Task: estimate the DFT (LDA) result for cubic RhAgCd₂ [Fm3̄m, cubic] (cell parameters taken from AuAgCd₂).
Answer: density of states N(E) averaged over approximately EF ± 0.2 eV 0.470 states/eV per atom and ⟨vF⟩ 7.031 10⁵ m/s

Q: What does DFT-PBE give for tetragonal ZrVN₂ [P4/mmm, tetragonal] (+2.25% strain applied along the [110] axis)?
A: The density of states N(E) averaged over approximately EF ± 0.2 eV is 0.728 states/eV per atom, the ⟨vF⟩ is 3.900 10⁵ m/s, the degree of spin polarisation around EF is 43.49 % and the maximum site-projected spin moment is 1.075 Bohr magnetons.

Q: What does DFT (r2SCAN) give for orthorhombic CoNiGe₂ [Pmm2, orthorhombic]?
A: The density of states N(E) averaged over approximately EF ± 0.2 eV is 0.325 states/eV per atom, the ⟨vF⟩ is 4.060 10⁵ m/s, the degree of spin polarisation around EF is -42.16 % and the maximum site-projected spin moment is 0.801 Bohr magnetons.

Q: What does r2SCAN+rVV10 give for cubic YCl [Pm3̄m, cubic]?
A: The density of states N(E) averaged over approximately EF ± 0.2 eV is 0.330 states/eV per atom, the ⟨vF⟩ is 8.912 10⁵ m/s and the energy per atom referenced to the R3̄m structure is 513.6 meV atom⁻¹.